Si(100)-(2×1) with two F atoms per dimer, one at each end, O atom (in C2H4O2; bonded to H and C) of reacted acetic acid (inserted into a surface Si-Si bond), 0.85 nm⁻² coverage by r2SCAN on r2SCAN+rVV10 geometries (remark: other products may be lower) -> Bader effective charge of oxygen in the ground state -1.20 e, Bader charge on O in the core-hole state, including the charge of the hole -0.74 e, Bader electrons gained by the adsorbate upon core-hole creation (overestimates the charge transfer) 0.23
α-cristobalite SiO2(101) surface with 4.9 single silanol groups per nm², surface O atom (bonded to Si, and to Hf of the adsorbate; 0.3 Å below the adsorbate-free surface's top heavy atom) beside the adsorbed product of the step O-HfCl3* + H2S → O-HfCl2(SH)* + HCl (earlier: HfCl4 binds at O-H and loses Cl as HCl), 0.61 nm⁻² coverage by r2SCAN on r2SCAN+rVV10 geometries (remark: the product may have lower forms) -> Bader effective charge of oxygen in the ground state -1.43 e, Bader charge on O in the core-hole state, including the charge of the hole -0.82 e